Computed values

| crystal | space group | functional | remark | formation energy [eV/atom] |
|---|---|---|---|---|
| InAu₂Ag₂La | Imm2 | MACE-MPA-0 (machine-learned potential) | - | -0.41 |
| HfTiN2O | I4mm | PBEsol | - | -2.09 |
| TiNaCsO₃ | Cmcm | SCAN | doubtful: it includes the strain energy of another functional's geometry | -2.70 |
| HfCs₂Se₃ | Cmcm | r²SCAN | - | -1.63 |